{"compound": "ordered Hf0.5Zr0.5O2", "space_group": "Pc, #7", "system": "lanthanum dopant on a hafnium site neighboring a tungsten dopant on a hafnium site (La_Hf–W_Hf), polar orthorhombic phase, Hf and Zr in alternate (001) planes, charge -2, spin 3/2, about C1 symmetry, nucleus: Zr with 7 O at 2.08 to 2.22 Å, 3.43 Å from the atom with the most spin", "method": "DFT-HSE06", "remark": "hardly checked against measurements for such a metal; the isotropic part is numerically unsure by about 3 MHz; the isotropic part lacks core polarization", "isotropic hyperfine parameter a for zirconium-91 [MHz]": -6.66}
{"compound": "monoclinic ZrO2", "space_group": "P21/c", "system": "Ge on Zr's site next to Ge on Zr's site, charge -1, spin 1/2, about C1 symmetry, nucleus: Zr with 7 O at 2.05 to 2.27 Å, 3.64 Å from the atom with the most spin", "method": "DFT-HSE06", "remark": "this charge is never the stable one; the isotropic part is numerically unsure by about 3 MHz; the isotropic part lacks core polarization", "isotropic hyperfine parameter a for zirconium-91 [MHz]": -6.11}